Calculated properties

We ran optB86b-vdW on r²SCAN geometries on Au impurity in RhAl intermetallic (Pm-3m) (rich limits set by the pure elements or spontaneous vacancies, ignoring other compounds) (remark: the same calculation in r2SCAN missed its lab check; this route is in doubt) and found that its Q (V_Rh mechanism, equilibrium, Rh-rich, from the most stable site) is 6.67 eV and its equilibrium activation energy Q for diffusion via Rh vacancies in the Al-rich limit, measured from its lowest-energy site is 3.02 eV.